Computed values

r2SCAN meta-GGA predicts that monoclinic Zr6N5 [C2/m] has an elongation of the Wulff polyhedron of 1.02, an equilibrium crystal shape (ECS) flatness of 1, an area fraction of the dominant facet family in the Wulff shape of 67 %, a ⟨γ⟩_Wulff of 1.581 J/m2, an E_form (5 nm NP) of -1.604 eV per atom and a Wulff shape sphericity Ψ of 0.81.
r2SCAN+rVV10 predicts that triclinic CoIrSb4C6O6F26 [P1] has a magnetic moment per atom of 0.0 Bohr magnetons per atom.